Simulation summary

formula	symmetry	method	result
Ce4OS6	P63mc	DFT (r2SCAN)	mean Bader charge on cerium atoms 2.02 e; mean Bader charge on oxygen atoms -1.29 e; mean Bader charge on sulfur atoms -1.13 e
ScMg3Pd12	P4/mmm	DFT (r2SCAN)	mean Bader charge on scandium atoms 1.67 e; mean Bader charge on magnesium atoms 1.62 e; mean Bader charge on palladium atoms -0.54 e
Y6C2PTe3	C2/m	DFT (r2SCAN)	mean Bader charge on yttrium atoms 1.79 e; mean Bader charge on carbon atoms -2.34 e; mean Bader charge on phosphorus atoms -1.99 e; mean Bader charge on tellurium atoms -1.36 e
Mn2Fe3Sn(PO4)6	P1	r2SCAN+U	mean Bader charge on manganese atoms 1.77 e; mean Bader charge on iron atoms 2.06 e; mean Bader charge on tin atoms 2.75 e; mean Bader charge on phosphorus atoms 3.90 e; mean Bader charge on oxygen atoms -1.50 e
BiAlTeO6	P-31c	DFT (r2SCAN)	mean Bader charge on bismuth atoms 2.13 e; mean Bader charge on aluminum atoms 2.59 e; mean Bader charge on tellurium atoms 3.44 e; mean Bader charge on oxygen atoms -1.36 e
Sr(BH4)2	Pbcn	DFT (r2SCAN)	mean Bader charge on strontium atoms 1.64 e; mean Bader charge on boron atoms 1.78 e; mean Bader charge on hydrogen atoms -0.65 e
Sc2Pd2Ag	C2/c	DFT (r2SCAN)	mean Bader charge on scandium atoms 1.59 e; mean Bader charge on palladium atoms -1.19 e; mean Bader charge on silver atoms -0.80 e
Ta2PtSe7	C2/m	r2SCAN+rVV10	mean Bader charge on platinum atoms -0.08 e; mean Bader charge on tantalum atoms 1.86 e; mean Bader charge on selenium atoms -0.52 e
Ba3Ag2	I4/mmm	r2SCAN+rVV10	mean Bader charge on barium atoms 0.88 e; mean Bader charge on silver atoms -1.32 e
Ta4BSe5	C2/m	DFT (r2SCAN)	mean Bader charge on tantalum atoms 1.60 e; mean Bader charge on boron atoms -1.89 e; mean Bader charge on selenium atoms -0.90 e
C12H10CdN2O8	P2/c	r2SCAN+rVV10	mean Bader charge on nitrogen atoms -0.68 e; mean Bader charge on hydrogen atoms 0.34 e; mean Bader charge on cadmium atoms 1.38 e; mean Bader charge on carbon atoms 0.45 e; mean Bader charge on oxygen atoms -1.10 e
SrLa2Ag2Al7	R-3m	DFT (r2SCAN)	mean Bader charge on strontium atoms 1.35 e; mean Bader charge on lanthanum atoms 1.11 e; mean Bader charge on silver atoms -1.27 e; mean Bader charge on aluminum atoms -0.15 e
CdHfSiO5	C2/c	DFT (r2SCAN)	mean Bader charge on cadmium atoms 1.39 e; mean Bader charge on hafnium atoms 2.78 e; mean Bader charge on silicon atoms 3.32 e; mean Bader charge on oxygen atoms -1.50 e
BaSr2Y2Cu2PtO10	Cm	r2SCAN+U	mean Bader charge on barium atoms 1.57 e; mean Bader charge on strontium atoms 1.63 e; mean Bader charge on yttrium atoms 2.20 e; mean Bader charge on copper atoms 1.06 e; mean Bader charge on platinum atoms 1.44 e; mean Bader charge on oxygen atoms -1.28 e
Ba7Au5	C2/m	DFT (r2SCAN)	mean Bader charge on barium atoms 1.12 e; mean Bader charge on gold atoms -1.56 e
CsAg2MoCl8	P-1	r2SCAN+U+rVV10	mean Bader charge on cesium atoms 0.89 e; mean Bader charge on silver atoms 0.73 e; mean Bader charge on molybdenum atoms 2.00 e; mean Bader charge on chlorine atoms -0.54 e
CsBa2Mn2F11	I4/mmm	r2SCAN+U	mean Bader charge on cesium atoms 0.96 e; mean Bader charge on barium atoms 1.74 e; mean Bader charge on manganese atoms 2.02 e; mean Bader charge on fluorine atoms -0.77 e
Li2Mg2PdCuSn2	P-4m2	DFT (r2SCAN)	mean Bader charge on lithium atoms 0.84 e; mean Bader charge on magnesium atoms 1.56 e; mean Bader charge on palladium atoms -1.72 e; mean Bader charge on copper atoms -1.00 e; mean Bader charge on tin atoms -1.05 e
Ti3N2	R-3c	DFT (r2SCAN)	mean Bader charge on titanium atoms 1.29 e; mean Bader charge on nitrogen atoms -1.93 e
BaAg2Zn2	P-1	DFT (r2SCAN)	mean Bader charge on barium atoms 1.27 e; mean Bader charge on silver atoms -0.58 e; mean Bader charge on zinc atoms -0.05 e
Li2Cr2TiS6	C2/m	DFT (r2SCAN)	mean Bader charge on lithium atoms 0.90 e; mean Bader charge on chromium atoms 1.41 e; mean Bader charge on titanium atoms 1.91 e; mean Bader charge on sulfur atoms -1.09 e
Nb2Rh3Zn	P4/mmm	DFT (r2SCAN)	mean Bader charge on niobium atoms 1.13 e; mean Bader charge on rhodium atoms -0.88 e; mean Bader charge on zinc atoms 0.39 e
RbKAsH	Cm	r2SCAN+rVV10	mean Bader charge on rubidium atoms 0.73 e; mean Bader charge on potassium atoms 0.77 e; mean Bader charge on arsenic atoms -1.09 e; mean Bader charge on hydrogen atoms -0.41 e
Zr2ZnIn	P4/mmm	DFT (r2SCAN)	mean Bader charge on zirconium atoms 0.95 e; mean Bader charge on zinc atoms -1.06 e; mean Bader charge on indium atoms -0.85 e
Hf5Co2Ir	I4/mcm	DFT (r2SCAN)	mean Bader charge on hafnium atoms 1.31 e; mean Bader charge on cobalt atoms -1.76 e; mean Bader charge on iridium atoms -3.04 e
AuMo6Te6	C2	r2SCAN+rVV10	mean Bader charge on gold atoms -0.28 e; mean Bader charge on molybdenum atoms 0.47 e; mean Bader charge on tellurium atoms -0.43 e
SrYAuSi3	Fmmm	DFT (r2SCAN)	mean Bader charge on strontium atoms 1.37 e; mean Bader charge on yttrium atoms 1.69 e; mean Bader charge on gold atoms -1.47 e; mean Bader charge on silicon atoms -0.53 e
LaPd2Sb	R-3m	DFT (r2SCAN)	mean Bader charge on lanthanum atoms 1.60 e; mean Bader charge on palladium atoms -0.68 e; mean Bader charge on antimony atoms -0.24 e
C12H16CaK2N12O16	C2/m	r2SCAN+rVV10	mean Bader charge on potassium atoms 0.91 e; mean Bader charge on calcium atoms 1.65 e; mean Bader charge on carbon atoms 1.97 e; mean Bader charge on oxygen atoms -1.27 e; mean Bader charge on nitrogen atoms -1.35 e; mean Bader charge on hydrogen atoms 0.58 e
Na2CoAgH6	P-3m1	DFT (r2SCAN)	mean Bader charge on sodium atoms 0.86 e; mean Bader charge on cobalt atoms 0.35 e; mean Bader charge on silver atoms 0.21 e; mean Bader charge on hydrogen atoms -0.38 e
Ta2Pd9Al	P4/mmm	DFT (r2SCAN)	mean Bader charge on tantalum atoms 1.60 e; mean Bader charge on palladium atoms -0.53 e; mean Bader charge on aluminum atoms 1.53 e
Gd2Pt4ZnSi3	P-4m2	DFT (r2SCAN)	mean Bader charge on gadolinium atoms 1.72 e; mean Bader charge on platinum atoms -1.60 e; mean Bader charge on zinc atoms 0.38 e; mean Bader charge on silicon atoms 0.86 e